Calculated properties

When YMgCo$_2$Ni$_2$ in Imm2 is calculated with r2SCAN, the magnetic moment is 0.57 μB/atom.

We ran r2SCAN+rVV10 on Fe$_7$Ge$_3$ in R$\bar{3}$m and found that its volumetric mass density is 8.34 g/cm³, its ΔE vs. competing phases is 90 meV/atom, its atomization energy per atom is 4.66 eV/atom and its density of states at the Fermi energy is 0.65 per eV per atom.

We ran r2SCAN on a neutral In vacancy in RbInTe2 in I4/mcm (In-rich) and found that its formation enthalpy is 3.38 eV.

We ran r2SCAN on Ca2LaGe4 in Immm and found that its volumetric mass density is 5.00 g/cm³, its ΔE vs. competing phases is 36 meV/atom, its atomization energy per atom is 4.10 eV/atom and its density of states at the Fermi energy is 0.44 per eV per atom.